Computed values

## InSbS₃ (space group Cmc2₁), uniaxial [010] strain of +2.4%
r2SCAN+D3(BJ) results
unit-cell edge length a: 3.769 angstrom
unit-cell edge length b: 19.48 angstrom
cell length c: 6.594 angstrom
density: 4.567 g/cm3
average nearest-neighbor distance: 2.582 angstrom
smallest first-neighbour distance of sulfur: 2.548 angstrom

## Mo₂VNb (space group Fm3̄m)
r2SCAN meta-GGA results
unit-cell edge length a: 6.287 angstrom
density: 8.972 g/cm3
average nearest-neighbor distance: 2.723 angstrom